formula, space group, case, method, electric field gradient Vzz at the Mn site [10²¹ V/m²], ηQ(Mn), ⁵⁵Mn nuclear quadrupole coupling constant [MHz], highest nuclear quadrupole resonance (NQR) frequency of manganese-55 [MHz]
ordered MnRh₂Se₁.₅S₂.₅, R3m, element: Mn, DFT (r2SCAN), -3.03, 0.00, 24.20, 7.26